Computed values

compound, symmetry, theory, remark, "energy of mixing ΔE_mix (reference states: Mg5HgO6 and Zn5HgO6, both in space group C2/m) [meV/atom]"
magnesium zinc mercury oxide Mg2Zn3HgO6, #5, HSE06, doubtful: the cell and its end members may not have kept one structure, -3.127